{"formula": "cubic yttrium sesquioxide", "case": "Zn_Y center, on the Y site with 6 O neighbours at a mean 2.28 Å, net spin 1 μB at charge 0 and 0 μB at charge -1", "xc": "DD-r²SCAN", "remark": "the same atoms are lower as another defect; the host also self-traps holes; such values missed their lab check", "vertical photoluminescence energy for hole capture at charge -1 [eV]": 0.63, "vertical absorption energy for exciting a valence band electron to the defect at charge 0 [eV]": 3.19}
{"formula": "cubic diindium trioxide", "case": "Tc_In center, on the In site with 6 O neighbours at a mean 2.18 Å, net spin 2 μB at charge +2 and 3 μB at charge +1, in a metastable form at charge +2", "xc": "HISS", "remark": "such values missed their lab check", "vertical emission energy for recombination of a conduction band electron with the defect in charge state +2 [eV]": 1.46, "vertical defect-to-conduction-band transition energy, initial charge +1 [eV]": 3.51}
{"formula": "4H-SiC", "sg": "P63mc", "case": "B on Si's site next to Mg on Si's site, on the quasi-cubic site of Si and the quasi-cubic site of Si, net spin 3 μB at charge 0 and 2 μB at charge -1, in a metastable form at charge -1", "xc": "DD-r²SCAN", "remark": "the spin is unsure; such values missed their lab check", "vertical emission energy for recombination of a conduction band electron with the defect in charge state 0 [eV]": 2.38, "vertical defect-to-conduction-band transition energy, initial charge -1 [eV]": 2.99, "vertical photoluminescence energy for hole capture at charge -1 [eV]": 0.51, "vertical absorption energy for exciting a valence band electron to the defect at charge 0 [eV]": 1.13}
{"formula": "alpha-quartz silicon(IV) oxide", "sg": "P3221", "case": "F_O-C_O associate, net spin 1 μB at charge 0 and 0 μB at charge -1", "xc": "HISS", "remark": "such values missed their lab check", "vertical emission energy for recombination of a conduction band electron with the defect in charge state 0 [eV]": 2.46, "vertical defect-to-conduction-band transition energy, initial charge -1 [eV]": 4.94, "vertical photoluminescence energy for hole capture at charge -1 [eV]": 4.03, "vertical absorption energy for exciting a valence band electron to the defect at charge 0 [eV]": 6.51}
{"formula": "diamond cubic Si", "sg": "Fd-3m", "case": "interstitial Si, net spin 1 μB at charge +1 and 0 μB at charge 0, in a metastable form at charge 0", "xc": "DD-r²SCAN", "remark": "one charge is never the lowest (negative U); such values missed their lab check", "vertical emission energy for recombination of a conduction band electron with the defect in charge state +1 [eV]": 0.25, "vertical defect-to-conduction-band transition energy, initial charge 0 [eV]": 0.88, "vertical photoluminescence energy for hole capture at charge 0 [eV]": 0.27, "vertical absorption energy for exciting a valence band electron to the defect at charge +1 [eV]": 0.90}
{"formula": "beta-trisilicon tetranitride", "sg": "P63/m", "case": "V_N-Al_Si associate, on the N site with 3 Si neighbours at a mean 1.74 Å, net spin 1 μB at charge -1 and 0 μB at charge -2", "xc": "DD-r²SCAN", "remark": "the pair isn't bound at some charges; such values missed their lab check", "vertical emission energy for recombination of a conduction band electron with the defect in charge state -1 [eV]": 1.39, "vertical defect-to-conduction-band transition energy, initial charge -2 [eV]": 3.29, "vertical photoluminescence energy for hole capture at charge -2 [eV]": 3.66, "vertical absorption energy for exciting a valence band electron to the defect at charge -1 [eV]": 5.56}
{"formula": "HfZrO4", "sg": "Pc", "case": "Ag on Hf's site, net spin 0 μB at charge -1 and 1 μB at charge -2", "xc": "HISS", "remark": "such values missed their lab check", "vertical emission energy for recombination of a conduction band electron with the defect in charge state -1 [eV]": 3.08, "vertical defect-to-conduction-band transition energy, initial charge -2 [eV]": 5.56}
{"formula": "baddeleyite-type hafnium(IV) oxide", "case": "La_Hf-C_O associate, on the O site with 3 Hf neighbours at a mean 2.08 Å, net spin 2 μB at charge +1 and 1 μB at charge 0, in a metastable form at charge 0", "xc": "HISS", "remark": "it has rearranged away from the named sites; one charge is never the lowest (negative U); such values missed their lab check", "vertical emission energy for recombination of a conduction band electron with the defect in charge state +1 [eV]": 1.70, "vertical defect-to-conduction-band transition energy, initial charge 0 [eV]": 4.21}
{"formula": "wurtzite AlN", "sg": "P63mc", "case": "Si on Al's site next to a vacancy of Al, net spin 3 μB at charge +1 and 2 μB at charge 0", "xc": "HISS", "remark": "the spin is unsure; such values missed their lab check", "vertical emission energy for recombination of a conduction band electron with the defect in charge state +1 [eV]": 3.96, "vertical defect-to-conduction-band transition energy, initial charge 0 [eV]": 5.59, "vertical photoluminescence energy for hole capture at charge 0 [eV]": 1.03, "vertical absorption energy for exciting a valence band electron to the defect at charge +1 [eV]": 2.66}
{"formula": "zircon (ZrSiO4)", "case": "Y_Zr center, net spin 1 μB at charge 0 and 0 μB at charge -1", "xc": "DD-r²SCAN", "remark": "such values missed their lab check", "vertical emission energy for recombination of a conduction band electron with the defect in charge state 0 [eV]": 5.06, "vertical defect-to-conduction-band transition energy, initial charge -1 [eV]": 7.56, "vertical photoluminescence energy for hole capture at charge -1 [eV]": 0.12, "vertical absorption energy for exciting a valence band electron to the defect at charge 0 [eV]": 2.62}
{"formula": "periclase (magnesium monoxide)", "case": "Rh_Mg center, net spin 1 μB at charge +2 and 0 μB at charge +1", "xc": "HSE06", "remark": "such energies were too low in their lab check", "vertical emission energy for recombination of a conduction band electron with the defect in charge state +2 [eV]": 4.81, "vertical absorption energy for exciting a valence band electron to the defect at charge +2 [eV]": 1.73}
{"formula": "wurtzite GaN", "sg": "P63mc", "case": "Mg on Ga's site next to Zn on Ga's site, net spin 1 μB at charge -1 and 0 μB at charge -2", "xc": "DD-r²SCAN", "remark": "the pair isn't bound at some charges; such values missed their lab check", "vertical emission energy for recombination of a conduction band electron with the defect in charge state -1 [eV]": 1.81, "vertical defect-to-conduction-band transition energy, initial charge -2 [eV]": 2.85, "vertical photoluminescence energy for hole capture at charge -2 [eV]": 0.84, "vertical absorption energy for exciting a valence band electron to the defect at charge -1 [eV]": 1.88}